Simulation summary

With r2SCAN+rVV10 on rev-vdW-DF2 geometries, we obtain for an ordered monolayer of the phosphonic acid C10H6F17O3P (R-PO(OH)2 → RPO3* + H2, R = 1H,1H,2H,2H-perfluorodecyl) on bare Mo(110) (2.86 molecules per nm², 1 per cell) (remark: this kind of calculation missed its lab check; such changes were mostly too negative) a coating-induced work function change of -0.89 eV.
Calculations on t-phase ZrO2 (P42/nmc) with 3.12% Mg (cation-site basis) and 1.56% compensating O vacancies (O-site basis) (in-plane lattice fixed to the polar phase's (001) plane at -2% biaxial strain, most stable orientation of this phase, one Zr31MgO63 special quasirandom structure) with r²SCAN (remark: not checked against measurements) yield a minimum pseudocubic lattice parameter of 4.969 Å, an intermediate axis length of the pseudocubic unit cell of 5.129 Å and a long-axis lattice parameter of the pseudocubic cell of 5.171 Å.
With rev-vdW-DF2, we obtain for rhenium substituting for molybdenum next to one hydrogen adatom in free-standing monolayer 2H-MoTe2 (remark: the same atoms are lower as another defect; a lower bound, as the guest's own compounds aren't counted; not checked against measurements) a ΔE_f(D⁰) for Mo-rich growth, with hcp Re and H2 gas as the Re and H reservoirs of 2.94 eV and a ΔE_f(D⁰) for Te-rich growth, with hcp Re and H2 gas as the Re and H reservoirs of 2.41 eV.
With ωB97M-V//ωB97X-D3(BJ), we obtain for the gas-phase silylation Rh(cod)Cp + SiH4 → Rh(SiH3)(cod) + CpH (cod: 1,5-cyclooctadiene) a ratio of the Eckart tunneling-corrected to the uncorrected rate constant for the highest TS at 100 °C of 1, a ratio of the Eckart tunneling-corrected to the uncorrected rate constant for the highest TS at 200 °C of 1, a ratio of the Eckart tunneling-corrected to the uncorrected rate constant for the highest TS at 300 °C of 1 and a ratio of the Eckart tunneling-corrected to the uncorrected rate constant for the highest TS at 400 °C of 1.
With PBEsol ΔSCF on r2SCAN+rVV10 geometries, we obtain for an N atom (in C4H12N2Si; bonded to 2 C and Si, and to Ru of the surface) of reacted SiH2(NMe2)2 (split into C4H12N2Si (on O and Ru) and 2 × H (on Ru)) on Ru(0001), with a quarter layer of O in hcp hollows (2×2) (coverage 0.99 per nm²) (remark: not checked against measurements; other products may be lower) a core-level N 1s binding-energy shift (relative to N bonded to 2 C and Si in gaseous SiH2(NMe2)2, after adding the adsorbate-free surface's work function) of -0.02 eV.
Calculations on the etch step *OH + *OH → *O + H2O(g) (H2O forming from OH and a neighbouring OH; once the site has reacted with 2 HCl) on clean anatase TiO2(101) (1.16 nm² supercell) with r2SCAN+rVV10 (remark: not checked against measurements; the initial surface may have a lower form) yield an energy barrier of 0.80 eV.
Calculations on the electron-impact fragmentation of NBr2 gas into the cation NBr⁺ and the atomic anion Br⁻ with B2GP-PLYP-D3(BJ)//ωB97X-D3(BJ) (remark: not checked against measurements; spin-contaminated) yield a thermochemical threshold at 0 K of 8.88 eV.
Calculations on SiF3N(CH3)2(ads) on the mixed Si–Ti termination of C54-TiSi2(131) (unit cell edges a < b < c) with detailed balance with unit sticking on optB88-vdW//rev-vdW-DF2 (remark: the same calculation in rev-vdW-DF2 missed its lab check on binding energies) yield a log10 of the rate constant for desorption in s⁻¹ at 200 °C of 6.0, a log10 of the rate constant for desorption in s⁻¹ at 300 °C of 8.1 and a log10 of the rate constant for desorption in s⁻¹ at 400 °C of 9.5.
With HSE06 on r2SCAN geometries, we obtain for an In atom (bonded to 5 O at 2.05 to 2.18 Å) in amorphous In-Ga-Zn oxide (In:Ga:Zn = 1:3:2) (defect-free, quenched sample 2) (remark: such values missed their lab check, which had only other elements; a learned potential made the glass) a ¹¹⁵In nuclear quadrupole coupling constant (C_Q) of 190 MHz.
With HSE06 on r2SCAN geometries, we obtain for a Zn atom (neighbours O at 1.90, 1.91, 1.98 and 2.11 Å; nearest metal In at 3.06 Å; 2.87 Å from the defect) at interstitial H (charge +1; as a hydroxyl; nearest metals In at 2.6 Å, In at 2.7 Å, Zn at 2.9 Å, In at 2.9 Å and In at 3.1 Å) in amorphous 3:1:1 indium-gallium-zinc oxide (remark: such values missed their lab check; a learned potential made the glass) a ⁶⁷Zn quadrupolar coupling constant C_Q of 33.7 MHz and a η (EFG) of 0.12.
Calculations on MoO2Cl2 adsorbed on a full inhibitor layer of acetic acid (bound by AcOH → C2H3O2* + ½ H2; 7.4 per nm²) on clean tungsten (110) surface (surface cell area 1.48 nm²) with rev-vdW-DF2//r2SCAN+rVV10 (remark: not checked against measurements; the adsorbed precursor is ionized, so this holds only at about one per cell) yield a molecular adsorption energy (negative if bound) of -0.73 eV.
With rev-vdW-DF2, we obtain for the reaction cyclo[CCCH2CH2CHCHCHCH2]* → cyclo[CCCH2CHCHCHCHCH2]* + H* on Al/Ir-terminated IrAl(110) (remark: not checked against measurements) a surface reaction energy ΔE, each adsorbate in its own cell of -0.54 eV.
With PBE0-D3(BJ)/SMD//B3LYP-D4 with no outer waters and a literature proton hydration energy, we obtain for the aqueous equilibrium [Ti(OH)3(H2O)3]⁺ ⇌ [Ti(OH)4(H2O)2] + H⁺ (remark: the same calculation in ωB97M-V/SMD missed its lab check; the method's mean absolute error on like measurements is 4.1 log units) an acid ionization constant (pK_a) at 25 °C of 5.0.
Calculations on gaseous CoF3⁻ (quartet, anion of: cobalt trifluoride) with ωB97X-D3(BJ) yield a zero-point energy E_ZP of 0.121 eV.
With r2SCAN with a full core hole, we obtain for an O atom (neighbours Ga at 1.83 Å (which has 4 O), Zn at 1.92 Å (4 O), In at 2.28 Å (6 O)) in amorphous In-Ga-Zn oxide (In:Ga:Zn = 1:1:4) (defect-free, quenched sample 2, rearranged to a lower form, 1 eV broadening, energy scale calibrated to ZnO's measured peak) (remark: not checked against measurements; a learned potential made the glass) an oxygen K-edge photoabsorption cross section at peak 1 of 3 of 1.05 Mb, an O K-edge XAS peak cross-section (peak 2 of 3) of 0.87 Mb and an O K-edge XANES intensity at the top of peak 3 of 3 (as a cross section) of 0.41 Mb.
With harmonic transition-state theory on RPBE//rev-vdW-DF2, we obtain for the reaction Pt(CH3)2(cod)* → Pt(CH3)(cod)* + CH3* on Si-terminated PtSi(011) (axes b < a < c) (cod: 1,5-cyclooctadiene) (remark: it probably has a faster way to split; DFT didn't follow the whole path) a log10 k_f(200 °C) in s⁻¹ of 8.1, a log10 k_f(300 °C) in s⁻¹ of 8.9, a log10 k_f(400 °C) in s⁻¹ of 9.5, a log10 of the reverse rate constant in s⁻¹ at 300 °C, per site at unit coverages of -5.4 and a log10 of the reaction probability per gas-surface collision at 300 °C of -8.1.
Calculations on aqueous-phase [TiO(C2H5NO2)(H2O)4]2+ (octahedral, singlet, ligand bound by 1 carboxyl O, protonated at amine N; ligand, in any protonation state: glycinate) with ωB97M-V/SMD//B3LYP-D4 with 12 explicit outer waters yield a total outer-water charge (IAO) of 0.62 e.
Calculations on an O atom (bonded to 1 In, 1 Ga and 2 Zn; 3.54 Å from the defect) at an O vacancy (charge +2; the missing O was bonded to 3 Ga; nearest metals Ga at 2.0 Å, Ga at 2.1 Å, Ga at 2.2 Å, Ga at 2.9 Å and Ga at 3.5 Å) in amorphous In-Ga-Zn oxide (In:Ga:Zn = 1:4:1) with r²SCAN (remark: not checked against measurements; a learned potential made the glass; includes a lasting rearrangement of the glass; without the cell's charged background, about 0.2 eV higher per unit of positive charge; with the core hole its sign may differ) yield an initial-state O 1s core-level shift (CLS) from the mean O binding energy in the defect-free film of 0.24 eV and a ΔE_B(O 1s, initial state) with respect to the same site in the defect-free cell of 0.38 eV.
With r²SCAN, we obtain for Cu (space group Fm-3m, No. 225) (constant hydrostatic P = −2 GPa, tension ∥ [111], other σ_ij relaxed, σ and ε referenced to the state under P alone) (remark: past the first instability in r2SCAN) a length of the most stretched Cu–Cu bond at 22.5% tensile strain of 2.909 Å, a length of the most stretched Cu–Cu bond at 25% tensile strain of 2.953 Å and a length of the most stretched Cu–Cu bond at 27.5% tensile strain of 2.998 Å.
Calculations on the reaction Si-H + H2 → Si-H + H2 of one molecule with one Si-H bond in hydrogenated amorphous silicon, with 10% H (modelled as H12Si108) (at one 1.5 Å bond picked for a low product, with the attacked Si bonded to 1 H and 3 Si, and the leaving H to 1 Si) with r2SCAN on r2SCAN+rVV10 geometries (remark: barely checked against measurements; a learned potential made the glass; other bonds change too; some cells of the glass have a lower form; probably about 0.2 eV too low, to judge by coupled cluster on molecules; counted from a lower form of the glass) yield an energy of the activated complex relative to the free gas and the bare glass of 2.53 eV.
Calculations on the Σ27 (115)[1-10] symmetric tilt grain boundary in diamond-cubic Ge with HSE (remark: from thin grains and few k-points, so it can be tenths of an eV off) yield a calculated bandgap of 1.14 eV, a topmost occupied level with respect to the bulk VBM of -0.37 eV and a lowest empty level relative to the bulk CBM of 0.06 eV.
With LAK on r2SCAN geometries, we obtain for a Ga atom (neighbours O at 1.83, 1.84 and 1.89 Å; nearest metal Ga at 2.82 Å; 3.1 Å from the defect) with the most spin in its sphere at an O vacancy holding one H (charge 0; as H on metal; the missing O was bonded to 3 Ga; nearest metals Ga at 1.8 Å, Ga at 2.0 Å, Ga at 2.7 Å, Ga at 3.1 Å and Ga at 3.4 Å) in amorphous In-Ga oxide (In:Ga = 1:5) (remark: not checked against measurements; a learned potential made the glass; the isotropic part lacks core polarization; this form is never the stable one in HSE06) a ⁶⁹Ga isotropic HFC constant of 2960 MHz, a ⁶⁹Ga principal hyperfine coupling (smallest in magnitude) of 2881 MHz, a ⁶⁹Ga HFC tensor principal value of intermediate magnitude of 2883 MHz and a ⁶⁹Ga hyperfine coupling A_zz (largest-magnitude principal value) of 3117 MHz.
With one-shot HSE06 on r2SCAN+rVV10 orbitals and geometries, we obtain for a substrate-free HfO2 film with a thickness of 4 cation layers, cut parallel to the (001) plane of the polar Pca21 crystal (polar axis along c, 2 H2O adsorbed on each surface and 1 H⁺ transferred from the positive to the negative surface per 26 Å² cell) (remark: not checked against measurements; sensitive to the arrangement of H; the k-mesh can miss a band edge) a bulk-based EA of the positively polarized surface of 0.57 eV and an electron affinity (EA) based on the bulk conduction band edge, on the face with negative polarisation charge of 0.01 eV.
With r²SCAN, we obtain for a N antisite on the B site in BN (space group F-43m, No. 216) (in the q = +2 charge state) (remark: such values missed their lab check) a N 1s E_B(defective) − E_B(pristine) in the initial-state picture for an atom 0.0 Å from the defect centre of 9.20 eV and an initial-state chemical shift of the N 1s binding energy with respect to the defect-free host, averaged over 4 atoms located 1.5 Å from the center of the defect of 3.89 eV.
Calculations on the gas-phase dissociative electron attachment e⁻ + Ta(O)Me3 → TaMe3 + O⁻ with B2GP-PLYP-D3(BJ)//ωB97X-D3(BJ) (remark: not checked against measurements; a ground state's spin is unsure) yield a thermochemical threshold at 0 K of 7.46 eV.
Calculations on Y on the In site in bixbyite In2O3 (lowest formation energy configuration for each q) with HSE (remark: not checked against measurements) yield a defect relaxation volume for q = 0 of 4.6 Å^3, a minimum dE_f/dε over defect orientations for biaxial tensile strain in the (001) plane, charge state 0 of -57 meV/%, a max. slope of formation energy vs. (001) biaxial tensile strain across orientational variants of the defect, charge 0 of -45 meV/%, a dE_f/dε for uniaxial stress ∥ [110] (ε > 0 in tension, q = 0, min. over orientations) of -32 meV/% and a highest slope of formation energy vs. tensile strain among defect orientations, uniaxial stress along [110], charge 0 of 2 meV/%.
With r2SCAN+rVV10, we obtain for wurtzite GaN with 8.33% Zn and 8.33% Zr on the cation sublattice (fully relaxed Ga40Zn4Zr4N48 supercell, one special quasi-random structure) an average QTAIM atomic charge of Ga of 1.66 e, an average QTAIM atomic charge of Zn of 1.11 e, an average QTAIM atomic charge of Zr of 2.30 e and an average QTAIM atomic charge of N of -1.67 e.
Calculations on TaF5/SiH2I2 thermal ALD of TaSi2 (TaF5 dosed first) on Si-terminated TaSi2(10-12) (doses: 10 Pa for 2 s then 100 Pa for 10 s, with 5 s purges) with a mean-field microkinetic model on rev-vdW-DF2 (worse than guessing on published processes) (remark: this model missed its lab check; some by-products' volatility is assumed; self-limited growth) yield a net areal density of Si atoms added per cycle at 200 °C of 7.8 atoms/nm² and a net areal density of Ta atoms added per cycle at 200 °C of 3.9 atoms/nm².
With r2SCAN+rVV10, we obtain for an O atom (bonded to 2 Si of the surface) of reacted N2O (split into N2 (with no bond to the surface) and O (on Si)) on p(2×2) asymmetric-dimer reconstruction of clean Si(100) (areal coverage of 0.85 per square nanometer) (remark: other products may be lower) a shortest adsorbate–surface O–Si distance of 1.62 Å, a longest adsorbate–surface O–Si bond of 1.68 Å and a vertical position with respect to the top non-H surface atom prior to adsorption of -0.4 Å.
With HSE, we obtain for Zn on the Ga site in zinc-blende GaSb (remark: not checked against measurements) a highest stable charge state of 0.00 e and a lowest stable defect charge state of -1 e.
With r2SCAN+rVV10 on r2SCAN geometries, we obtain for borosilicate glass (4 B : 15 Si) with a single Zn interstitial (lowest-energy site per supercell, averaged over supercells) (remark: not checked against measurements; the glass is a bond-switching model) a charge-state transition level (+2/+1) referenced to the VBM of 2.20 eV and a charge-state transition level (+1/0) referenced to the VBM of 2.31 eV.
With r²SCAN, we obtain for an O atom (bonded to 3 In and 1 Zn; to 2 In and 1 Zn without the defect; 3.89 Å from the defect) at an O vacancy holding one H (charge +1; as H on metal; the missing O was bonded to 1 In and 2 Ga; nearest metals Ga at 2.1 Å, Ga at 2.4 Å, In at 2.7 Å, Zn at 3.2 Å and Zn at 3.2 Å) in amorphous 2:1:2 indium-gallium-zinc oxide (remark: such values missed their lab check; a learned potential made the glass) a ¹⁷O quadrupolar coupling constant C_Q of -1.88 MHz and a η (EFG) of 0.77.